Simulation summary

| Compound | System | Theory | Remark | E$_T$,vert(0→-1) − E$_V$(In$_{0.5}$Ga$_{0.5}$As) [eV] | E$_{relax}$ after vertical transition (0 → -1) [eV] | Mass-weighted structural difference between the equilibrium geometries in charge states 0 and -1 [amu^½ Å] |
|---|---|---|---|---|---|---|
| an As dangling bond (backed by one As, one Ga and one In) near the interface of Al2O3 on As-terminated In0.5Ga0.5As(001) | 1.3 Å into the In0.5Ga0.5As from interface 2, the lower As-terminated (001) face of In0.5Ga0.5As against Al2O3 | HSE | one site in one model; one charge is only metastable; this method failed its lab check on Si and SiC | 0.38 | 0.55 | 5.0 |